Computed values

According to transition-state theory on ωB97M-V//r2SCAN+rVV10, the reaction O-HfBr3* + H2S → O-HfBr2(SH)* + HBr (co-reactant's ligand exchange; following O-H* + HfBr4 → O-HfBr3* + HBr; the grafted Hf is bonded to one O and one OH of the surface) on alpha-cristobalite SiO<sub>2</sub> (101) surface, single silanol coverage 4.9 /nm² (in-plane supercell area 1.63 nm²) (remark: r2SCAN+rVV10 missed its lab check on barriers; the products lie above the transition state) has a log10 of the rate constant of crossing the barrier in s⁻¹ (from the adsorbed state, 300 °C) of 1.8 and a log10 of the rate constant of crossing the barrier in s⁻¹ (from the adsorbed state, 400 °C) of 3.3.

According to DFT-HSE06, substitutional Al on the Ge site in alpha-quartz GeO<sub>2</sub> (most favourable atomic arrangement for each defect charge) (remark: not checked against measurements) has a relaxation volume (charge -1, Fermi level at the valence band top) of 4.8 Å³, a relaxation volume (charge -1, Fermi level at the conduction band bottom) of -4.2 Å³, a slope of the formation energy with tensile biaxial strain in the (001) plane (charge -1, Fermi level at the valence band top) of -29 meV/%, a slope of the formation energy with tensile strain under uniaxial stress along [100] (charge -1, Fermi level at the valence band top, minimum over orientations) of -15 meV/% and a slope of the formation energy with tensile strain under uniaxial stress along [100] (charge -1, Fermi level at the valence band top, maximum over orientations) of -3 meV/%.

According to DFT-HSE06, an O vacancy near the interface of HfO<sub>2</sub>/SiO<sub>2</sub> on Si(110) (2.2 Å into the amorphous SiO2 from interface 2, the first interface of SiO2 with HfO2, at a site bonded to 1 Hf + 1 Si) (remark: one site in one model) has a net spin moment (charge state +1) of 1 μB, a shortest distance across the vacancy, Si-Hf (charge state +1) of 3.72 Å and a largest Hirshfeld spin of one atom, on Si (charge state +1) of 0.56 μB.

According to LAK on r2SCAN geometries, a Zn atom (neighbours O at 1.92, 1.95 and 2.00 Å; nearest metal Zn at 2.93 Å; 1.85 Å from the defect) at an O vacancy (charge +1; the missing O was bonded to 1 Ga and 3 Zn; nearest metals Ga at 1.8 Å, Zn at 1.9 Å, Zn at 2.1 Å, Zn at 2.6 Å and Zn at 3.3 Å) in amorphous indium gallium zinc oxide with an atomic ratio of In:Ga:Zn = 1:3:6 (remark: not checked against measurements; a learned potential made the glass; the isotropic part lacks core polarization; this form is never the stable one in HSE06) has an isotropic ⁶⁷Zn hyperfine coupling of 126 MHz, a principal ⁶⁷Zn hyperfine value (smallest in size) of 117 MHz, a principal ⁶⁷Zn hyperfine value (middle in size) of 120 MHz and a principal ⁶⁷Zn hyperfine value (largest in size) of 143 MHz.

According to DFT-r2SCAN, substitutional Sb on the Al site in w-AlN has a Bader charge of the Sb atom (defect charge +2) of 2.40 e, a Bader charge of the Sb atom (defect charge +1) of 1.89 e, a Bader charge of the Sb atom (defect charge 0) of 1.50 e, a Bader charge of the Sb atom (defect charge -1) of 0.93 e and a Bader charge of the Sb atom (defect charge -2) of 0.33 e.

According to DFT-PBEsol, Zn/Ti co-substituted wurtzite AlN with cation-site fractions of 8.33% Zn and 8.33% Ti ((0001) film, in-plane biaxial strain -1%, a single quasi-random Al<sub>40</sub>Zn<sub>4</sub>Ti<sub>4</sub>N<sub>48</sub> configuration) (remark: not checked against measurements) has a static permittivity perpendicular to c (at fixed strain) of 9.18 and a static permittivity along c (at fixed strain) of 11.85.

According to optB88-vdW//rev-vdW-DF2, conversion of surface-bound cyclo[C(CHCH<sub>3</sub>)CHCHCHCHCH] to cyclo[C(CHCH<sub>2</sub>)CHCHCHCHCH] by O adatoms, with OH* as co-product, on Mo(110) (remark: not checked against measurements) has a reaction energy (each species adsorbed separately) of 0.46 eV.

According to ωB97M-V/SMD//B3LYP-D4 with no outer waters, the octahedral-to-trigonal-bipyramidal conversion [MgCl(OH)(H<sub>2</sub>O)<sub>4</sub>] → [MgCl(OH)(H<sub>2</sub>O)<sub>3</sub>] in water (both S = 0) (stoichiometry completed with H₂O(l)) (remark: not checked against measurements) has a standard Gibbs energy change at 25 °C of 4.3 kJ/mol.

According to LC-ωPBE-D3(BJ)/SMD//B3LYP-D4, the breaking of the Si-O bond in a cluster model of SiO<sub>2</sub>, Si(OH)<sub>2</sub>F-OSi(OH)<sub>3</sub>, on reaction with HCl in the aqueous phase (associative reaction path, 1 M etchant as a preformed complex, 3 added explicit waters) (remark: this method missed its lab check) has a Gibbs energy barrier at 25 °C (largest rise from the reactants or any minimum reached first) of 84.1 kJ/mol and a log10 of the Eyring rate per bond in s⁻¹ (25 °C, 1 mol/L of preassociated etchant) of -1.9.

At the r2SCAN+rVV10//rev-vdW-DF2 level, NH<sub>3</sub>(ads) on Mo<sub>5</sub>Si<sub>3</sub>(110) with Si termination (remark: the same calculation in rev-vdW-DF2 missed its lab check on binding energies) shows a harmonic free energy of adsorption at 10 Pa (200 °C) of 0.14 eV, a harmonic free energy of adsorption at 10 Pa (300 °C) of 0.36 eV and a harmonic free energy of adsorption at 10 Pa (400 °C) of 0.58 eV.

According to CCSD(T)//ωB97X-D3(BJ), the gas-phase dissociative electron attachment e⁻ + Si(allyl)F3 → Si(allyl)F2 + F⁻ (remark: not checked against measurements) has a thermochemical threshold energy at 0 K of 3.54 eV.

At the DFT-r2SCAN level, polar orthorhombic (Pca21) ZrO2 with In on 6.25% of the cation sites and compensating vacancies on 1.56% of the O sites ((001) film at +2% biaxial strain, one quasi-random Zr30In2O63 cell) (remark: not checked against measurements) shows a mean static permittivity (at fixed strain) of 28.1, a static permittivity normal to the film (at fixed strain) of 30.5, a mean optical permittivity of 4.96, a static permittivity along the long axis a (at fixed strain) of 22.1, a static permittivity along b (at fixed strain) of 31.8 and a static permittivity along the polar axis c (at fixed strain) of 30.5.

At the HSE06 on r2SCAN geometries level, an In atom (neighbours O at 2.11, 2.12, 2.14, 2.19, 2.24 and 2.38 Å; nearest metal In at 3.13 Å; 4.39 Å from the defect) at an O vacancy holding one H (charge 0; as H on metal; the missing O was bonded to 3 In and 1 Zn; nearest metals In at 1.9 Å, Ga at 1.9 Å, In at 2.5 Å, In at 3.0 Å and Zn at 3.0 Å) in amorphous In-Ga-Zn oxide (In:Ga:Zn = 4:1:1) (remark: not checked against measurements; a learned potential made the glass; the structure isn't a minimum in HSE06; it may ionize in a larger cell; this method's Ga and In couplings were 30 to 70% too small in two measured radicals; the isotropic part lacks core polarization; this form is never the stable one in HSE06) shows an isotropic ¹¹⁵In hyperfine coupling of 34.9 MHz, a principal ¹¹⁵In hyperfine value (smallest in size) of 34.1 MHz, a principal ¹¹⁵In hyperfine value (middle in size) of 34.4 MHz and a principal ¹¹⁵In hyperfine value (largest in size) of 36.2 MHz.

According to HSE06 on r2SCAN geometries, an In atom (bonded to 5 O at 2.04 to 2.27 Å) in non-crystalline InGaZnO<sub>4</sub> formed by cooling at 270 kelvin per picosecond (quenched sample no. 8, free of defects) (remark: such values missed their lab check, which had only other elements; a learned potential made the glass) has a quadrupole coupling C_Q of ¹¹⁵In of -292 MHz.

At the RPBE-D3//r2SCAN+rVV10 level, NMe3 adsorbed on amorphous Si2N2O with 1.7 NH2, 3.4 OH and 3.4 NH per nm² (adsorbed without dissociation, 0.85/nm²) (remark: not checked against measurements; one small patch, and a learned potential made the glass; the surface is metastable, as it has a lower form) shows an adsorption energy (negative if bound) of -0.62 eV.

According to r2SCAN+rVV10, a wurtzite Al<sub>0.67</sub>Sc<sub>0.33</sub>N(0001) film sandwiched between Ti-terminated TiN(111) electrodes under short-circuit conditions (8 cation planes thick, ordered alloy with zigzag chains of the rarer cation, at -1% biaxial strain, rock-salt TiN strained to fit the film, abrupt single-domain model) (remark: not checked against measurements; the electrode is strained by up to 6.5%) has an out-of-plane polarization in the film's middle as a share of the bulk's of 105 %.

According to rev-vdW-DF2//r2SCAN+rVV10, the reaction H(g) + Cl* → HCl(g) (abstraction by a radical) at a surface Si atom on Cl-covered Si(001)-2×1, with one P atom just under the site (in-plane supercell area 2.36 nm²) (remark: not checked against measurements) has an adsorption energy before reaction (negative if bound) of -0.07 eV, a reaction energy (from the separated reactants to the separated products) of -1.54 eV, a reaction energy (from the separated reactants to the adsorbed products, before desorption) of -1.66 eV and a desorption energy of the gaseous product of 0.12 eV.

According to transition-state theory on PBE0-D3(BJ), the gas-phase reaction MoHCl3 → MoCl2 + HCl (remark: not checked against measurements; the products need a change of spin) has a log10 of the high-pressure rate constant in s⁻¹ (200 °C) of -13.1, a log10 of the high-pressure rate constant in s⁻¹ (300 °C) of -8.2 and a log10 of the high-pressure rate constant in s⁻¹ (400 °C) of -4.9.

At the LAK on r2SCAN geometries level, an O atom (neighbours In at 2.11 Å (which has 5 O), Zn at 2.12 Å (4 O), In at 2.17 Å (5 O), In at 2.20 Å (6 O); 2.89 Å from the defect) at an O vacancy (charge +1; the missing O was bonded to 2 In and 2 Zn; nearest metals In at 2.0 Å, Zn at 2.4 Å, In at 2.5 Å, Zn at 2.7 Å and Zn at 2.8 Å) in amorphous In-Zn oxide (In:Zn = 1:3) (remark: not checked against measurements; a learned potential made the glass; it may ionize in a larger cell; this form is never the stable one in HSE06) shows an isotropic ¹⁷O hyperfine coupling of -65.4 MHz, a principal ¹⁷O hyperfine value (smallest in size) of -55.7 MHz, a principal ¹⁷O hyperfine value (middle in size) of -55.9 MHz and a principal ¹⁷O hyperfine value (largest in size) of -84.7 MHz.

At the r2SCAN ΔSCF on r2SCAN+rVV10 geometries level, a Cl atom (bonded to 2 Zn of the surface) of the adsorbed product of the step MoO2Cl* → MoO2* + Cl* (earlier: MoO2Cl2 dissociates at its bond to Cl) on adsorbate-free wurtzite-type ZnO(10-10) (adsorbed at a surface density of 0.75 × 10¹⁴ per cm²) (remark: not checked against measurements; the product may have lower forms) shows a core-level Cl 2p3/2 binding-energy shift (relative to Cl bonded to Mo in gaseous MoO2Cl2) of -2.85 eV, an initial-state part of the Cl 2p3/2 shift (relative to Cl bonded to Mo in gaseous MoO2Cl2) of -1.54 eV and a final-state (screening) part of the Cl 2p3/2 shift (relative to Cl bonded to Mo in gaseous MoO2Cl2) of -1.31 eV.

At the r2SCAN+rVV10 level, Al (single atom) / free-standing pristine 1L 1T-HfS<sub>2</sub> (transition state for permeation through the layer) (remark: the spin state depends on the k-mesh) shows a Hirshfeld moment of Al of 0.01 μB and a net spin moment of 1 μB.

According to r2SCAN+rVV10, a shorted ferroelectric capacitor with P4mm BaTiO<sub>3</sub>(001) meeting the terminal Ir plane of IrAl(001) at both interfaces (17-cation-layer film, BaO termination, CsCl-structured IrAl strained to the film lattice, abrupt monodomain model, polarization pointing from the first layer to the last) (remark: not checked against measurements; the electrode is strained by up to 6.2%) has a mean cation Bader charge in cation plane 7 of 1.57 e, a mean cation Bader charge in cation plane 8 of 2.28 e, a mean cation Bader charge in cation plane 9 of 1.57 e, a mean cation Bader charge in cation plane 10 of 2.28 e, a mean cation Bader charge in cation plane 11 of 1.56 e and a mean cation Bader charge in cation plane 12 of 2.28 e.

According to PBE0-D3(BJ) on r2SCAN+rVV10 geometries, the reaction Ta-O + H2 → Ta-H + H-O of one molecule with one Ta-O bond in glassy Ta<sub>2</sub>O<sub>5</sub> (one site selected for a low-lying transition state and product, d(Ta–O) = 1.98 Å, ∠Ta–O–Ta = 105°, attacked Ta with 5 O neighbors, leaving O with 2 Ta) (remark: barely checked against measurements; a learned potential made the glass; other bonds change too; probably about 0.2 eV too low, to judge by coupled cluster on molecules; the search is unsure in glasses with a metal; reducing the cations instead may be far more favourable; the attacked bond doesn't fully break) has a transition-state energy (relative to the free gas and the empty glass) of 0.65 eV and an activation barrier (from the molecule's lowest state beside the bond) of 0.76 eV.

At the r2SCAN+rVV10 level, MeSH adsorbed on bare anatase TiO2(101) (coverage 0.86 per nm², intact) shows a shortest bond from adsorbate S to surface Ti of 2.70 Å, a largest change in S-H bond length on adsorption of 0.006 Å, a largest change in C-H bond length on adsorption of -0.001 Å and a largest change in S-C bond length on adsorption of 0.000 Å.

At the harmonic transition-state theory on RPBE//rev-vdW-DF2 level, the reaction Ni(PF3)* → Ni* + PF3* on Ni-terminated δ-Ni2Si(100) (axes b < a < c) shows a log10 of the forward rate constant in s⁻¹ (200 °C) of 4.4, a log10 of the forward rate constant in s⁻¹ (300 °C) of 5.8, a log10 of the forward rate constant in s⁻¹ (400 °C) of 6.9 and a log10 of the backward rate constant in s⁻¹ (300 °C, per site at unit coverages) of 5.9.

At the transition-state theory on r2SCAN+rVV10 level, a molybdenum adatom on osmium (0001) (remark: this method missed its lab check on barriers) shows a rate per path of hopping in the easiest direction (25 °C) of 120 s⁻¹, a rate per path of hopping in the easiest direction (100 °C) of 14000 s⁻¹, a rate per path of hopping in the easiest direction (250 °C) of 3.5e+06 s⁻¹ and a rate per path of hopping in the easiest direction (400 °C) of 7.5e+07 s⁻¹.

According to HSE06 + transition-state theory with a kT/h prefactor, a Si dangling bond bonded to two O atoms and one Si atom near the interface between SiO<sub>2</sub> and Si(110) (1.4 Å into the amorphous SiO2 from interface 1, total charge 0, reaction: Si-H → bare Si + H in a nearby bond) (remark: one path at one site in one model; the bonds that change differ from those named; a lower spin state wasn't relaxed; this method missed its lab check) has a log10 of the zero-point-corrected forward rate per second (at 125 °C) of -26.9, a log10 of the zero-point-corrected forward rate per second (at 400 °C) of -10.4, a log10 of the zero-point-corrected reverse rate per second (at 125 °C) of 3.5 and a log10 of the zero-point-corrected reverse rate per second (at 400 °C) of 7.6.

According to r2SCAN + a Boltzmann size-effect model, β-ZrSi (J ∥ [001] on (100), single crystal, Fuchs-Sondheimer-type diffuse surfaces with p = 0) (remark: not checked against measurements; its bulk resistivity comes from a calculation that missed its lab check) has a thin-film resistivity at 295 K (5 nm thick) of 33.8 μΩ cm, a thin-film resistivity at 295 K (10 nm thick) of 23.2 μΩ cm and a thin-film resistivity at 295 K (20 nm thick) of 17.2 μΩ cm.

At the DFT-PBEsol level, B-doped wurtzite GaN with B on 16.7% of cation sites ((0001) epitaxial film, 0% biaxial strain, alloy modeled by one Ga<sub>40</sub>B<sub>8</sub>N<sub>48</sub> SQS, polarization reversal of 48 formula units along the lowest path found without constraints) (remark: not checked against measurements) shows a switching barrier of 108.3 meV per formula unit.

According to harmonic transition-state theory on RPBE//rev-vdW-DF2, the reaction Ti(NH)F4* → Ti(NH)F3* + F* on N/Ti-terminated TiN(100) has a log10 of the forward rate constant in s⁻¹ (200 °C) of 0.8, a log10 of the forward rate constant in s⁻¹ (300 °C) of 3.0, a log10 of the forward rate constant in s⁻¹ (400 °C) of 4.4 and a log10 of the backward rate constant in s⁻¹ (300 °C, per site at unit coverages) of 3.5.

According to DFT-r2SCAN, polar orthorhombic (Pca21) Hf0.5Zr0.5O2 with Yb on 18.8% of the cation sites and compensating vacancies on 4.69% of the O sites (stress-free, one quasi-random Hf13Zr13Yb6O61 cell, single domain, axis 1 the long one and 3 along the polarization as counted from fluorite) (remark: not checked against measurements; the polar phase is strongly distorted) has an elastic constant C11 of 346 GPa, an elastic constant C22 of 384 GPa, an elastic constant C33 of 386 GPa, an elastic constant C23 of 132 GPa, an elastic constant C13 of 112 GPa and an elastic constant C12 of 133 GPa.

At the CCSD(T)//ωB97X-D3(BJ) level, the gas-phase dissociative electron attachment e⁻ + EtC≡CEt → CH3CH2CC + C2H5⁻ (parent molecule: 3-hexyne) (remark: not checked against measurements) shows a thermochemical threshold energy at 0 K of 5.51 eV.